Simulation summary

At the r²SCAN+U level, monoclinic NiRhO5P (space group C2/c, monoclinic) shows a magnetic moment of 0.00 μ_B/atom.
According to r²SCAN, Mg6Sn2Si (space group Immm) has a calculated smallest direct gap of 0.42 eV.
According to r²SCAN, B20 MnSi (space group P213) (no spin) has a mass per unit volume of 6.23 g/cc, an atomisation energy per atom of 4.16 eV per atom and a DOS at E_F of 1.119 per eV per atom. As measured, MnSi (cubic, P213) has a density of 5.98 g/cm³.
At the PBE level, hexagonal Mn5Ge3C (space group P63/mcm, hexagonal) shows a mass per unit volume of 7.65 g/cc, an E_hull (compound itself excluded from the hull) of 58 meV/atom, an atomisation energy per atom of 4.34 eV per atom and a DOS at E_F of 0.60 per eV per atom.